Calculated properties

According to DD-PBE0 on HSE06 geometries, Se incorporated on the O sublattice (Se$_{\mathrm{O}}$) in IGZO (space group P2/m, no. 10) (Ga and Zn ordered in rows, charge +1, spin 1/2, on the O site with 2 Ga and 2 Zn at a mean 2.03 Å, about Cs symmetry, nucleus: In with 6 O at 2.13 to 2.25 Å, 4.65 Å from the atom with the most spin, mean of 2 alike) (remark: this charge is never the stable one) has a quadrupolar coupling constant C$_{Q}$ of ¹¹⁵In of 205 MHz and an integrated spin magnetization in the atom's Voronoi volume of 0.000 electrons.
According to hybrid DFT (HSE06), a vacant O site (Va$_{\mathrm{O}}$) in bixbyite indium oxide (space group Ia-3, no. 206) (charge +1, spin 1/2, about C1 symmetry, nucleus: In with 6 O at 2.17 to 2.28 Å, 3.36 Å from the atom with the most spin) (remark: probably depends on the cell's size) has a quadrupolar coupling constant C$_{Q}$ of ¹¹⁵In of 175 MHz, an EFG asymmetry parameter η of 0.30, an integrated spin magnetization in the atom's Voronoi volume of 0.007 electrons and an atomic s spin population ρ$_{s}$ (PAW sphere) of 0.006 electrons.